Calculated properties

compound	space group	system	method	remark	result
Ca3BeN2O	P4/mmm	-	LAK	-	atomic volume 15 Å^3/atom
CuZnS2O8	No. 12	(001) in-plane biaxial strain of +2.25%, no out-of-plane cell relaxation	DFT (r2SCAN)	-	largest on-site spin moment 0.735 μB; strain energy E_s 7.171 meV atom⁻¹; direction-averaged in-plane stress σ_ip (positive for tension) 4.332 GPa
Pd3InSn2	P63/mmc	-	BLYP	doubtful: it includes the strain energy of another functional's geometry	total energy minus that of the P6/mmm configuration in which 60% of pairs are unlike 40.20 meV atom⁻¹
CSe2	No. 136	at a pressure of 4 GPa	HSE06+D3	-	calculated E_g 2.0 eV